Task: estimate the r2SCAN on HSE06 geometries result for a pair made of C replacing O and the Cu interstitial in quartz (silica) (P3_221) (charge +1, spin 1, about C1 symmetry, nucleus: Si with 3 O at 1.61 to 1.62 Å and 1 C at 1.79 Å, 1.79 Å from the atom with the most spin) (remark: the ground state is unsure; the isotropic part lacks core polarization).
Answer: isotropic ²⁹Si hyperfine parameter A_iso 23.3 MHz and anisotropic part b of the silicon-29 hyperfine interaction (where A∥ = a + 2b) -1.21 MHz